r²SCAN + Boltzmann transport with a constant mean free path gives YNi2B2C (space group I4/mmm, no. 139) (r2SCAN structure) (remark: not checked against measurements) a three-axis average of the transverse orbital MR at a field-mean free path product of 100 T nm of 1.4 %, a three-axis average of the transverse orbital MR at a field-mean free path product of 1000 T nm of 31 %, a longitudinal orbital MR (three-axis average, field × mean free path = 100 T nm) of 0.58 % and a longitudinal orbital MR (three-axis average, field × mean free path = 1000 T nm) of 15 %.